Simulation summary

| Formula | Space group | System | Functional | Remark | Result |
|---|---|---|---|---|---|
| As2 B2 Ga1 N1 | P3m1, trigonal | neutral boron-on-gallium antisite defect, 54-atom cell, from the pure elements | HSE06 | doubtful: it includes the strain energy of another functional's geometry | formation energy 2.02 eV |
| barium arsenide BaAs3 | P21/c, monoclinic | (010)-oriented surface, 15.7 Å film | HSE06 | - | calculated band gap 0.00 eV |
| ordered BaS0.25Se0.75 | Pmmm, orthorhombic | - | r2SCAN+D4 | doubtful: it includes the strain energy of another functional's geometry | formation energy -2.40 eV/atom |
| intermetallic SrPd2GaSn | P4/nmm, tetragonal | neutral palladium vacancy (4-fold site), 30-atom cell, from the pure elements | r²SCAN | - | formation energy 1.18 eV |